First-principles data

- lithium beryllium bromide (Li2BeBr4) (I-42m): r2SCAN+rVV10 shifted to the HSE06 gap refractive index n (λ → ∞) 1.72, high-frequency relative permittivity 2.97, refractive index at 589 nm 1.75, Δn(λ → ∞) 0.004, double refraction for 589 nm light 0.003, Abbe no. 41
- erbium osmium bromide (Er4OsBr4) (C2/c): r2SCAN+rVV10 shifted to the HSE06 gap refractive index n (λ → ∞) 2.85, high-frequency relative permittivity 8.11, refractive index at 589 nm 3.35, Δn(λ → ∞) 0.075, double refraction for 589 nm light 0.429, threshold energy for direct absorption of 1 per micrometer 1.54 eV
- C2H12F6N2O6P2U2 (P-1): r2SCAN+rVV10 shifted to the HSE06 gap refractive index n (λ → ∞) 1.62, high-frequency relative permittivity 2.62, refractive index at 589 nm 1.63, Δn(λ → ∞) 0.059, double refraction for 589 nm light 0.063, Abbe no. 55
- thallium nickel neptunium oxide (Tl2NiNp3O12) (C2/m): r2SCAN shifted to the HSE06 gap refractive index n (λ → ∞) 2.18, high-frequency relative permittivity 4.75, refractive index at 589 nm 2.28, Δn(λ → ∞) 0.031, double refraction for 589 nm light 0.049, threshold energy for direct absorption of 1 per micrometer 2.60 eV